[ensemble Monte Carlo (on r²SCAN's valleys corrected by HSE06)] α-GaGeTe: electron drift velocity vd at E = 20 kV/cm = 0.512 10⁷ cm/s
[ensemble Monte Carlo (on r²SCAN's valleys corrected by HSE06)] K₂GeSe₃ (space group P-1) (remark: with couplings borrowed from higher states): electron drift velocity vd at E = 20 kV/cm = 0.0251 10⁷ cm/s